CoPt2Cu4 [P1, no. 1] by v2-sregTM → mean density of states in a window of roughly ±0.4 eV centred on EF 0.547 states/eV per atom, near-EF spin polarization -37.99 %, largest local magnetic moment (spin contribution) 1.883 μ_B
Mg2Sc3Pt3 [P63/mcm, no. 193], iridium atom occupying a platinum lattice site, 1 in 12 by DFT (r2SCAN) → a 7.992 angstrom, cell parameter along the c axis 5.464 angstrom, average distance from the impurity site to the 9 nearest atoms 2.789 angstrom, relative change in mean atomic volume -0.272 %
Zr4Au4Al3Ga [P-43m, no. 215] by MACE-MPA-0 (machine-learned potential) → speed of sound (shear waves, polycrystal) 2.250 km/s, Debye temperature from elastic wave velocities 271.1 K
Cd2Zn6Se5STe2 [Cm, no. 8] by PET-OMat-S (machine-learned potential) → speed of sound (shear waves, polycrystal) 2.067 km/s, Debye temperature from elastic wave velocities 231.8 K
Rb2KAs [P63/mmc, no. 194], neutral interstitial fluorine atom, 32-atom cell by DFT-PBEsol → mean density of states in a window of roughly ±0.4 eV centred on EF 1.043 states/eV per atom
Ba3NiN2O [P4/mmm, no. 123], phosphorus atom occupying an oxygen lattice site, 1 in 4 by r²SCAN50 → calculated largest spacing between adjacent energy levels near the Fermi level 2.336 eV, calculated highest occupied to lowest unoccupied eigenvalue gap 0.000 eV, cell spin magnetic moment 7 μ_B, largest local magnetic moment (spin contribution) 1.476 μ_B
ScMnGe [P31m, no. 157], neutral scandium-on-manganese antisite defect, 27-atom cell by DFT (r2SCAN) → mean outward NN displacement Δr around the defect 0.054 angstrom, maximum host-atom displacement 0.113 angstrom
BaCaRh4In2 [P2/m] by SevenNet-l3i5 (machine-learned potential) → alloy formation enthalpy from the R-3m parent compounds BaRh2In and CaRh2In 13.97 meV/atom